First-principles data

HSE06-D3(BJ)//r2SCAN+rVV10 gives the reaction SiHCl3(g) → SiHCl2* + Cl* (dissociative adsorption) at two neighbouring rebonded atoms at a step's foot (bare Ge and bare Ge) on H-covered Si(001)-(2×1) with rebonded SB step edges, apart from the reacting sites (lateral cell area of 4.73 nm²) (remark: r2SCAN+rVV10 missed its lab check on barriers) an activation barrier (from the adsorbed state) of 0.21 eV, a transition-state energy (relative to the separated reactants) of -0.36 eV, a reverse barrier of 1.70 eV and an overall barrier (largest rise from any state to a later one) of 0.21 eV.

harmonic transition-state theory on r2SCAN+rVV10//rev-vdW-DF2 predicts that N₂H₄* → NH₂NH* + H* on Mo(110) precovered with 2.7 CH₂CHCH₂/nm² (lateral cell area: 1.12 nm²) (remark: the same calculation in rev-vdW-DF2 missed its lab check on clean surfaces' barriers; any barrier to entering the layer is left out) has a log10 of the reaction probability per collision from the gas (300 °C, if the layer doesn't block it) of 0.0.

transition-state theory on HSE06-D3(BJ)//r2SCAN+rVV10 gives the reaction Ru(EtCp)2 → C14H17Ru* + H* (by C-H scission, and then H2O leaves to the gas; Ru(EtCp)2 = bis(ethylcyclopentadienyl)ruthenium) at a full inhibitor layer of acetic acid (bound by AcOH + OH* → C2H3O2* + H2O; 5.7 per nm²), less one molecule per cell, on wurtzite-type CoO(0001) surface with a bridging OH coverage of 5.7 nm⁻² (model of the native oxide of Co) (lateral cell area 1.40 nm², under 10 Pa of gas) (remark: not checked against measurements; with estimated vibrations) a Arrhenius activation energy of the reaction from the adsorbed state (250 °C) of 1.68 eV, a log10 of the rate constant of the reaction from the adsorbed state in s⁻¹ (250 °C) of -3.5, a log10 of the reverse rate constant in s⁻¹ (250 °C) of 11.7, a Arrhenius activation energy of desorption of the gaseous product (250 °C) of 1.14 eV, a log10 of the rate constant of desorption of the gaseous product in s⁻¹ (250 °C) of 6.1 and a log10 of the reaction probability per collision (250 °C) of -20.7.

HISS gives H interstitial near the amorphous Al₂O₃/amorphous InGa₃Zn₂O₈ interface (depth of 2.4 Å in amorphous Al₂O₃ from interface 2, 1 O neighbor(s) in charge state +1, 2 Al neighbor(s) in charge state -1) (remark: one site in one model; one charge is only metastable; the same calculation in HSE06 missed its lab check) a transition level above valence band of amorphous InGa3Zn2O8 (+1/0) of 6.59 eV and a transition level above valence band of amorphous InGa3Zn2O8 (+1/-1) of 4.73 eV.

PBEsol gives the polar Pca2₁ phase of ZrO₂ with 12.5 cat.% Y and F on 6.25% of anion sites (no applied stress, random alloy modelled by one Zr₂₈Y₄O₆₀F₄ SQS, single-domain, axis convention: 1 the longest axis, 3 parallel to P on the fluorite-referenced branch) (remark: not checked against measurements) an elastic constant C11 of 346 GPa, an elastic constant C22 of 355 GPa, an elastic constant C33 of 349 GPa, an elastic constant C23 of 125 GPa, an elastic constant C13 of 111 GPa and an elastic constant C12 of 139 GPa.

ωB97M-V/SMD//B3LYP-D4 predicts that the GeH(OH)₂-GeH₃ + H₂O₂ reaction in water (Ge–Ge bond oxidation, Ge cluster model) (3 extra explicit H2O, [etchant] = 1 M, multistep oxidation pathway) (remark: this method missed its lab check; a lower path may exist; ωB97M-V's barriers for Ge and SiGe are far above those from measured etch rates) has a Gibbs energy barrier at 25 °C (largest rise from the reactants or any minimum reached first) of 139.6 kJ/mol, a log10 of the Eyring rate per bond in s⁻¹ (25 °C, 1 mol/L of etchant) of -11.7 and a log10 of the second-order Eyring rate constant per bond in L mol⁻¹ s⁻¹ (25 °C, dilute limit) of -11.7.

LAK on r2SCAN geometries predicts that an O atom (bonded to 1 In, 1 Ga and 2 Zn; 2.85 Å from the defect) at interstitial H (charge +1; as a hydroxyl; nearest metals Zn at 2.2 Å, In at 2.6 Å, Ga at 2.7 Å, In at 2.8 Å and Ga at 2.9 Å) in a-InGaZnO₄ (remark: such values missed their lab check; a learned potential made the glass) has a quadrupole coupling C_Q of ¹⁷O of 1.12 MHz.

harmonic transition-state theory on rev-vdW-DF2 gives the surface reaction SiCl₂N(C(CH₃)(NCH₃))(CH₃)(ads) → Me-amd(ads) + SiCl₂(ads) on RuSi(110) (CsCl structure type, Ru/Si termination) (Me-amd: N,N'-dimethylacetamidinate) (remark: this method missed its lab check on barriers) a log10 of the forward rate constant in s⁻¹ (200 °C) of 8.8, a log10 of the forward rate constant in s⁻¹ (300 °C) of 9.5 and a log10 of the forward rate constant in s⁻¹ (400 °C) of 10.0.